DFT results

## α-BiAsO₄
r2SCAN shifted to the HSE06 gap results
optical absorption edge at 1 μm⁻¹ (direct transitions only): 4.95 eV
calculated excess of the optical onset over the energy gap: 0.13 eV
optical absorption edge at 10 μm⁻¹ (direct transitions only): 5.23 eV
direct absorption coefficient at 589 nm: 0.00 per μm
maximum theoretical PV efficiency for a 0.5-micrometer-thick absorber (direct absorption only): 0.0 %

## Ra₂SnTe₂S₂ (space group P2₁/m)
r2SCAN+rVV10 results
band center ε_5p − E_VBM of occupied Te states: -1.46 eV
3p-projected electron count per S site in the occupied bands: 5.0
band center ε_3p − E_VBM of occupied S states: -2.20 eV

## BaSr2PtO6 (space group P21/c)
HSE results
max. abs. magnetic moment per Pt atom (within atomic spheres): 0.71 Bohr magnetons
max. abs. magnetic moment per O atom (within atomic spheres): 0.17 Bohr magnetons

## Pt₃Cu₂ (space group P3̄m1)
r²SCAN results
V_zz(Cu): -2.08 ×10²¹ V/m²
asymmetry parameter of the electric field gradient at Cu: 0.00
size of the Cu NMR quadrupolar coupling C_Q: 11.0 MHz
max. NQR freq. (Cu): 5.52 MHz

## Sc₆Fe₂Ga (space group Immm)
r²SCAN results
3d-projected local density of states at the Fermi level per eV per scandium atom: 0.75
3d-projected local density of states at the Fermi level per eV per iron atom: 0.60
4s-projected local density of states at the Fermi level per eV per gallium atom: 0.026
4p-projected local density of states at the Fermi level per eV per gallium atom: 0.20

## C₅H₃AgBrNO₃S (space group C2/c)
r2SCAN+rVV10 results
calculated direct gap E_g^dir: 2.73 eV

## Ir₂Cd₃H₁₂ (space group P1)
r²SCAN results
average Bader volume per Ir atom: 18.1 Å³
average Bader volume per Cd atom: 17.8 Å³
average Bader volume per H atom: 6.9 Å³

## Na₇O₂I₃ (space group I4/mmm)
r²SCAN results
dE_g/dP: 140 meV/GPa
calculated change in band gap per unit volumetric strain: -3.72 eV
calculated change in the smallest direct energy gap per unit volumetric strain: -3.72 eV
K: 26.6 GPa

## Ba6Te5 (space group C2/m)
r2SCAN+rVV10 results
ω_p: 1.62 eV
root mean square (RMS) electron velocity on the Fermi surface: 3.19 ×10⁵ m/s
interconnect figure of merit ρλ: 63.4 ×10⁻¹⁶ Ω m²
minimum plasma frequency: 1.44 eV
plasma frequency along the direction where it is highest: 1.86 eV
ρ_0λ along the best axis: 47.3 ×10⁻¹⁶ Ω m²

## Hf3Ni2Si4 (space group C2/m)
r²SCAN results
5d-projected electron count per Hf site in the occupied bands: 3.3
normalized first moment of the occupied Hf 5d projected density of states about E_F: -3.04 eV
3d-projected electron count per Ni site in the occupied bands: 8.9
normalized first moment of the occupied Ni 3d projected density of states about E_F: -2.74 eV
3p-projected electron count per Si site in the occupied bands: 3.0
normalized first moment of the occupied Si 3p projected density of states about E_F: -4.29 eV

## Nb₁₂ZnAl₃ (space group Pmmm)
r²SCAN results
average Bader volume per Nb atom: 17.9 Å³
average Bader volume per Zn atom: 16.5 Å³
average Bader volume per Al atom: 15.2 Å³

## Al₅P₃Se₃ (space group Pmm2)
r²SCAN results
K/μ: 1.75
speed of sound (longitudinal): 5.86 km/s
transverse elastic wave velocity v_t: 3.34 km/s
average sound velocity: 3.71 km/s
Debye temp.: 391 K
κ_L,min: 0.87 W m⁻¹ K⁻¹

## Y₂Cu₃AgAl₄ (space group P4̄m2)
r²SCAN results
bulk modulus K: 98 GPa

## YZrZn₁₇ (space group R3m)
r²SCAN results
electronic density of states at the Fermi level N(E_F): 0.18 per eV per atom

## Na4Y3TiS8 (space group R-3m)
r2SCAN shifted to the HSE06 gap results
ordinary index n_o at 589 nm (E ⊥ c): 2.29
n_c(589 nm): 2.16

## CsSiTe3 (space group Cc)
r2SCAN+rVV10 results
average Bader volume per Cs atom: 40.0 Å³
average Bader volume per Si atom: 15.8 Å³
average Bader volume per Te atom: 44.9 Å³

## CaAu₂In₂ (space group P2₁/m)
r²SCAN results
calculated energy gap: 0.00 eV

## RhIrO₄ (space group Cmmm)
r²SCAN results
total magnetic moment per atom: 0.00 μB per atom

## Pt₄AgZn₈ (space group Pmm2)
r²SCAN results
average Bader volume per Pt atom: 19.8 Å³
average Bader volume per Ag atom: 16.9 Å³
average Bader volume per Zn atom: 12.1 Å³

## LiMgPdSn-type MnFeCoSi
r²SCAN results
shear modulus G: 132 GPa
modulus of elasticity: 335 GPa
lateral contraction ratio ν: 0.27
ρ: 7.63 g/cm^3
K: 238 GPa
A_U: 0.68

## Ca₂Ag₂Sn (space group P4/mbm)
r²SCAN results
width of the photon-energy range with hyperbolic dispersion: 0.00 eV
⟨ε_2^inter⟩ (800–2500 nm): 35

## Ca3Zn9Al2 (space group Immm)
r²SCAN results
formation energy: -0.28 eV atom⁻¹

## AuRhTe2 (space group R-3m)
r2SCAN+rVV10 results
5d-projected electron count per Au site in the occupied bands: 9.7
normalized first moment of the occupied Au 5d projected density of states about E_F: -3.81 eV
4d-projected electron count per Rh site in the occupied bands: 8.3
normalized first moment of the occupied Rh 4d projected density of states about E_F: -3.10 eV
5s-projected electron count per Te site in the occupied bands: 1.8
normalized first moment of the occupied Te 5s projected density of states about E_F: -12.18 eV

## Sr4MgSi2N6 (space group Fddd)
r²SCAN results
V/N: 15.4 Å^3/atom

## MgGa (space group Cmcm)
r²SCAN results
4s-projected local density of states at the Fermi level per eV per gallium atom: 0.036
4p-projected local density of states at the Fermi level per eV per gallium atom: 0.47

## Fe₄Ni₁₅Si (space group P4/mmm)
r²SCAN results
V_zz(Si): -0.15 ×10²¹ V/m²
asymmetry parameter of the electric field gradient at Si: 0.00

## Pb₂CdOsO₆ (space group P2₁/c)
r²SCAN results
6s-projected electron count per Pb site in the occupied bands: 1.8
normalized first moment of the occupied Pb 6s projected density of states about E_F: -6.72 eV
6p-projected electron count per Pb site in the occupied bands: 0.9
normalized first moment of the occupied Pb 6p projected density of states about E_F: -4.42 eV
4d-projected electron count per Cd site in the occupied bands: 9.9
normalized first moment of the occupied Cd 4d projected density of states about E_F: -8.15 eV

## RbPbVCl₆ (space group P312)
r2SCAN+U+rVV10 results
total magnetic moment per atom: 0.22 μB per atom

## NiGeO3 (space group R-3)
r2SCAN+U shifted to the HSE06 gap results
optical absorption edge at 1 μm⁻¹ (direct transitions only): 5.13 eV
calculated excess of the optical onset over the energy gap: 0.34 eV
optical absorption edge at 10 μm⁻¹ (direct transitions only): 5.35 eV
direct absorption coefficient at 589 nm: 0.00 per μm
maximum theoretical PV efficiency for a 0.5-micrometer-thick absorber (direct absorption only): 0.0 %

## Sr₃Mg₂In₇ (space group R3̄m)
r²SCAN results
average partial charge on strontium by Bader partitioning: 1.31 e
average partial charge on magnesium by Bader partitioning: 1.34 e
average partial charge on indium by Bader partitioning: -0.94 e

## Sc₆Rh₅Al₇ (space group P6₃/mcm)
r²SCAN results
reflectance at a wavelength of 450 nm: 45 %
reflectance at a wavelength of 550 nm: 51 %
reflectance at a wavelength of 633 nm: 59 %
reflectance at a wavelength of 650 nm: 60 %

## C₂₂H₂₄N₄O₄Zn (space group P1̄)
r2SCAN+rVV10 results
ΔE_hull: 210 meV per atom
atomization energy per atom: 4.86 eV atom⁻¹
ρ: 1.48 g/cm^3